First-principles data

compound & symmetry & system & theory & remark & result \\
\hline
monoclinic gallium oxide & - & S$_{O}$-Mg$_{Ga}$, charge 0, spin 1/2, on the O site with 3 Ga at a mean 1.91 Å and the Ga site with 6 O at a mean 2.00 Å, about C1 symmetry, nucleus: Ga with 5 O at 1.93 to 2.08 Å and 1 S at 2.33 Å, 2.33 Å from the atom with the most spin & HSE06 & this charge is never the stable one & ⁶⁹Ga quadrupole coupling constant -5.61 MHz; quadrupolar asymmetry parameter η$_Q$ 0.69; spin density integrated over the atom's Voronoi cell -0.002 electrons; local s-channel spin population (PAW-sphere projection) -0.002 electrons; local p-channel spin population (PAW-sphere projection) -0.004 electrons \\
wurtzite gallium nitride & P6$_3$mc & V$_{Ga}$-Mn$_{Ga}$, charge -3, spin 2, about Cs symmetry, nucleus: Ga with 4 N at 1.85 to 1.99 Å, 3.11 Å from the atom with the most spin, mean of 2 alike & r2SCAN on HSE06 geometries & may be spin-contaminated & ⁶⁹Ga quadrupole coupling constant -31.7 MHz; spin density integrated over the atom's Voronoi cell 0.009 electrons \\